Computed values

hydroxylated (101) face of α-cristobalite SiO2 with 4.9 OH nm⁻² present as single silanols, band of the Si-O stretch of O bonded to Hf and Si (mixed with the Hf-O stretch of O bonded to Hf and Si; the higher in wavenumber of 2 such; one mode per cell) at the reacting site after the step Hf-O-H* + SiMe3(NMe2) → Hf-O-SiMe3* + HNMe2 (earlier: HfCl4 binds at O-H and loses Cl as HCl, then H2O replaces the grafted group's Cl with OH, releasing HCl (three times)), 1.6 nm² surface cell | PBEsol (remark: such values missed their lab check in r2SCAN+rVV10; another conformer than in r2SCAN+rVV10; the product may have lower forms) | harmonic wavenumber: 1040 cm-1
rock salt Al0.67Sc0.33N with P on 4.17% of the anion sites, fully relaxed, single Al32Sc16P2N46 SQS | HSE06 on r²SCAN+rVV10 geometries (remark: the same calculation in r2SCAN+rVV10 missed its lab check) | energy relative to the wurtzite phase: 187.9 meV per formula unit
NH3* + O* → NH2* + OH* reaction on the (131) facet of C54-phase TiSi2 (Si/Ti-terminated, a < b < c) | rev-vdW-DF2 (remark: this method missed its lab check) | activation barrier from the separately adsorbed reactants: 1.24 eV
Nb surface vacancy of Si-terminated NbSi2(10-12) in the C40 structure, most stable termination, unreconstructed | PBEsol (remark: the same calculation in r2SCAN missed its lab check on pure metals' adatoms; a lower path may exist; may depend on the cell's size; may include the magnetism of the slab's underside; this ideal face wouldn't be stable in equilibrium) | migration barrier (along [010]): 3.68 eV | activation energy of diffusion, formation plus migration (along [010], stoichiometric crystal at 300 °C): 5.07 eV | migration barrier (across [010]): 3.57 eV | activation energy of diffusion, formation plus migration (across [010], stoichiometric crystal at 300 °C): 4.96 eV